InAl3P4 (P-43m), K on In's site, an ordered alloy by HSE06 hybrid DFT → zero-phonon line (ZPL) for electron capture at q = -1 1.01 eV, Franck–Condon shift for electron capture at charge -1 0.22 eV, avg. phonon energy (e⁻ capture at q = -1) 38 meV, classical barrier for nonradiative electron capture in the -1 charge state 0.70 eV, photoluminescence peak energy for radiative recombination of a conduction-band electron with the defect in charge state -1 0.79 eV, full width at half maximum of the emission band at 300 K for electron capture at charge -1 0.27 eV
C at N's lattice site in an m-HfO₂(010) stack between TiN(001) electrodes, excess O 7.5 nm⁻², at interface 1 in the electrode's terminating plane, bound to 5 Ti, defect density 9.4×10¹³ per cm² by DFT (PBEsol) (remark: one site in one model; only its sign was checked against measurements) → electron barrier shift (positive for an increase in effective work function) 0.05 eV
rutile tin(IV) oxide (No. 136), titanium incorporated on the tin sublattice, M_tot = 1 μ_B at q = +1, M_tot = 0 μ_B at q = 0 by DD-r²SCAN → mass-weighted structural difference ΔQ = (Σ mi ΔR_i²)^½ between charge states +1 and 0 3.17 amu^½ Å, largest shift in atomic position between the relaxed +1 and 0 charge states 0.24 Å
gaseous acac, name: the neutral radical of the acetylacetonato ligand by binary-encounter-Bethe (BEB) theory on G0W0 levels//ωB97X-D3(BJ) (remark: not checked against measurements) → Maxwellian-averaged ionization rate coefficient at an electron temperature of 2 eV 2.1e-16 m³/s, Maxwellian-averaged ionization rate coefficient at an electron temperature of 3 eV 2e-15 m³/s, Maxwellian-averaged ionization rate coefficient at an electron temperature of 5 eV 1.5e-14 m³/s, Maxwellian-averaged ionization rate coefficient at an electron temperature of 10 eV 8.8e-14 m³/s
tetragonal tungsten silicide (No. 139), helium diffusing interstitially, highest saddle point along the three-dimensional migration path, He with 1 W in its first coordination shell by r2SCAN meta-GGA → partial charge on helium from Bader analysis -0.17 e, QTAIM atomic basin volume of He 3.1 Å^3
F in-diffusion at the Si/Ti-terminated C54-TiSi₂(131) surface, axes a < b < c, the most weakly bound atom of an adsorbed layer of 9.5 F atoms/nm² (7 per cell), with the others left on the surface, from its most stable site on the surface to that up to 2.15 Å deep by r²SCAN+rVV10 + harmonic transition-state theory on rescaled rev-vdW-DF2 geometries and vibrations (remark: not checked against measurements; metastable, as a structure with a displaced host atom lies lower; rough, as the saddle is mainly a motion of other atoms; the saddle leads to a state with another adatom moved) → log₁₀[k(200 °C)/s⁻¹] -23.6, log₁₀[k(300 °C)/s⁻¹] -17.3, log₁₀[k(400 °C)/s⁻¹] -12.9
indium gallium oxide (amorphous, 1 In per 2 Ga), In atom (bonded to 6 O; 3.27 Å from the defect) at interstitial H (charge +1; as a hydroxyl; nearest metals Ga at 2.4 Å, Ga at 2.5 Å, In at 2.6 Å, Ga at 2.9 Å and In at 3.3 Å) by r2SCAN meta-GGA (remark: not checked against measurements; a learned potential made the glass; includes a lasting rearrangement of the glass; without the cell's charged background, about 0.2 eV higher per unit of positive charge; with the core hole its sign may differ) → initial-state contribution to the In 1s binding energy shift from the average over In atoms in the defect-free film -0.27 eV, initial-state In 1s core-level shift (CLS) from the same atom's binding energy in the pristine structure -0.02 eV
amorphous In-Ga-Zn oxide (In:Ga:Zn = 1:2:1), O atom (of a hydroxyl; neighbours Ga at 1.87 Å (which has 4 O), Zn at 2.10 Å (5 O); H at 0.985 Å; 0.98 Å from the defect) at interstitial H (charge +1; as a hydroxyl; nearest metals Ga at 2.4 Å, Ga at 2.8 Å, Ga at 2.8 Å, Zn at 2.8 Å and Ga at 2.9 Å) by r2SCAN meta-GGA (remark: such values missed their lab check; a learned potential made the glass; includes a lasting rearrangement of the glass; the sign means little, as η is near 1) → ¹⁷O quadrupole coupling constant (C_Q) 5.42 MHz, quadrupolar asymmetry parameter ηQ 0.83
α-quartz SiO2(10-10) with 7.6 vicinal silanols per nm², etch step (*O)3Si(OH) + HF(g) + NH3(g) → (*O)2SiF(OH) + *OH + NH3(g) (HF breaking the Si-O back bond, with NH3 as the proton's relay), 1.31 nm² cell by HSE06-D3(BJ)//r²SCAN+rVV10 with a ωB97M-V cluster correction (remark: not checked against measurements; a proton is already shared or passed in the adsorbed state) → energy change on co-adsorbing the two unreacted molecules (negative means bound) -1.63 eV
the second transition state in the aqueous cleavage of the Y-O bond of YCl2(H2O)-OY(OH)2(H2O) (a cluster model of Y2O3) by F⁻, 3 further explicit waters, etchant at 1 mol/L, a path on which the metal first binds the new group; at this point: Y-O breaks and H transfer by ωB97M-V/SMD//B3LYP-D4 → Wiberg bond index (WBI) for the Y-O bond to the departing group 0.15, IAO partial charge of the central Y 1.25 e, IAO charge on the leaving O -0.74 e
hydroxylated α-Al₂O₃(0001) surface with 15.3 nm⁻² of bridging OH, reaction O-AlMeCl* + O → O-AlCl(CH2)* + OH (hydrogen abstraction by a radical; following O-H* + AlMe2Cl → O-AlMeCl* + CH4; the grafted Al is bonded to one O and two OH of the surface), simulation cell of area 1.37 nm² by rev-vdW-DF2//r²SCAN+rVV10 (remark: not checked against measurements; no other adsorption site was searched) → reactant adsorption energy (negative if bound) -0.75 eV
clean (111) surface of Pt, reaction MoOCl4 → MoOCl3* + Cl* (dissociative adsorption), surface supercell of 1.07 nm² by r²SCAN+rVV10 (remark: its electronic state is in doubt; the path was followed in a higher electronic state) → ZPE(product) − ZPE(separated reactants) 0.00 eV
In-Ga-Zn oxide (amorphous, 2:3:1 metal atomic ratio), Ga atom (bonded to 4 O at 1.84 to 1.90 Å), pristine structure from quench run 4 by HSE06 on r²SCAN geometries (remark: such values missed their lab check; a learned potential made the glass) → quadrupole interaction constant C_Q of the ⁷¹Ga nucleus 12.6 MHz
ordered Hf₀.₅Zr₀.₅O₂ (No. 7), defect pair of aluminum incorporated on the hafnium sublattice and yttrium incorporated on the zirconium sublattice, polar orthorhombic phase, Hf and Zr in alternate (001) planes, charge -1, spin 1/2, about C1 symmetry, nucleus: O with 1 Al at 1.93 Å, 1 Hf at 2.37 Å and 1 Y at 2.45 Å, with the most spin by HSE06 hybrid DFT (remark: this charge is never the stable one) → isotropic hyperfine interaction with the oxygen-17 nucleus -49.0 MHz, electron–nuclear dipolar coupling constant T for ¹⁷O (A∥ = A_iso + 2T) -123 MHz, ¹⁷O nuclear quadrupole coupling e²Qq/h -13.4 MHz, electric field gradient asymmetry parameter 0.31, Voronoi spin population of the atom 0.811 electrons, local s-channel spin population (PAW-sphere projection) 0.012 electrons
Si(100)(2×1) with H–Si–Si–H dimers after taking up 5.1 × 10¹⁴ HF/cm², recoil ejection of H from the surface, PKA: outermost H with 1 H–Si bond to the surface, E_PKA = 4.345 eV, direction: outward normal, cell: 1.18 nm², temperature: 0 K, one trajectory by r²SCAN molecular dynamics → ΔPE at 1.93 fs 0.89 eV, ΔPE at 4.25 fs 2.27 eV, ΔPE at 7.39 fs 3.19 eV, ΔPE at 12.28 fs 3.62 eV, ΔPE at 18.38 fs 3.81 eV
orthorhombic molybdenum hemicarbide (No. 60), bound F–vacancy pair, with the vacancy on the C site,, F coordinated by 4 Mo and 2 C by r2SCAN meta-GGA → minimum F-Mo distance 2.01 Å, minimum F-C distance 2.50 Å, distance from F to the nearest occupied ideal Mo lattice site 1.71 Å, separation between the fluorine atom and the closest vacant carbon lattice site 1.8 Å